optB88-vdW predicts that vacancy-ordered double perovskite cesium tellurium chloride(111) surface (18.1 Å thick) (remark: doubtful: it includes the strain energy of another functional's geometry) has a γ_surf of 0.18 J/m^2.
GGA-PBE gives the (001) surface of TiCoSi (space group Pnma) (13.8 Å film) a γ_surf of 2.69 J/m^2.
PET-OMat-S (machine-learned potential) predicts that the (100) surface of T′-La2CuO4 (space group I4/mmm) (5.9 Å film) has a γ_surf of 0.96 J/m^2.
GGA-PBE gives HfSnO4(010) surface (space group Cmmm, No. 65) (3.4 Å thick) a γ_surf of 1.92 J/m^2.
GGA-PBE predicts that rutile-type calcium bromide(001) surface (11.0 Å thick) has a γ_surf of 0.31 J/m^2.
LDA gives zinc-blende hafnium carbide(110) surface (7.1 Å thick) (remark: doubtful: it includes the strain energy of another functional's geometry) a γ_surf of 2.25 J/m^2. Experiment gives HfC (phase not stated) a mean surface energy of 2.13 J/m² (1723 K, multiphase equilibrium).
LDA gives the (100) surface of PdNi (space group C2/m) (17.1 Å film) (remark: doubtful: it includes the strain energy of another functional's geometry) a γ_surf of 2.27 J/m^2.
MACE-MPA-0 (machine-learned potential) gives CsLuS2(11-20) surface (space group R-3m, No. 166) (6.0 Å thick) a γ_surf of 0.59 J/m^2.
GGA-PBEsol gives the (010) surface of CrTaO4 (chromium tantalate) (space group Cmmm, No. 65) (9.8 Å thick) a γ_surf of 0.69 J/m^2.
GGA-PBEsol predicts that CsCl-type ruthenium aluminide(110) surface (10.5 Å thick) has a γ_surf of 2.53 J/m^2.
GGA-PBEsol predicts that the (010) surface of FeB-type LaSi (space group Pnma) (7.9 Å film) has a γ_surf of 1.02 J/m^2.
GGA-PBEsol gives Ta2NbGe4Si2(001) surface (space group C222, No. 21) (20.0 Å thick) a γ_surf of 2.06 J/m^2.
LDA predicts that Cs2Au2Br3Cl3(110) surface (space group Fmm2, No. 42) (16.1 Å thick) (remark: doubtful: it includes the strain energy of another functional's geometry) has a γ_surf of 0.16 J/m^2.
LDA predicts that the (010) surface of Ga2AlAs3 (space group Imm2) (12.2 Å film) (remark: doubtful: it includes the strain energy of another functional's geometry) has a γ_surf of 0.77 J/m^2.
LDA predicts that Al2MnCu(110) surface (space group P4/mmm, No. 123) (4.0 Å thick) (remark: doubtful: it includes the strain energy of another functional's geometry) has a γ_surf of 1.78 J/m^2.
LDA predicts that α-titanium(0001) surface (11.3 Å thick) has a γ_surf of 2.21 J/m^2. As measured, Ti (P63/mmc) has a mean surface energy of 1.7 J/m².